## CrP (F-43m)
PBE results
magnetic moment: 1.2 Bohr magnetons per atom

## CoAgAl2 (P4/mmm), on the lattice of CoCuAl2
PBEsol results
magnetic moment: 0.1 Bohr magnetons per atom

## GdYO$_{3}$ (#156), uniaxial strain ∥ [1-100]: +2%
r2SCAN results
magnetic moment: 1.4 Bohr magnetons per atom

## GdNa$_{2}$Si$_{4}$ (#46)
PBE+U results
magnetic moment: 1.1 Bohr magnetons per atom